DFT results

r2SCAN meta-GGA predicts that W3Mo5 (space group Amm2) has a real dielectric function ε1(633 nm) of 3.8 and an imaginary permittivity ε″ at 633 nm of 31. r2SCAN meta-GGA predicts that Ca3Au (space group Cmcm, orthorhombic) has a real dielectric function ε1(633 nm) of -9.0 and an imaginary permittivity ε″ at 633 nm of 7.9. r2SCAN meta-GGA predicts that Y4PSe3 (space group Cmmm, orthorhombic) has a real dielectric function ε1(633 nm) of -2.4 and an imaginary permittivity ε″ at 633 nm of 3.0. r2SCAN meta-GGA predicts that Sc5Sn (space group Cmmm) has a real dielectric function ε1(633 nm) of -1.4 and an imaginary permittivity ε″ at 633 nm of 15.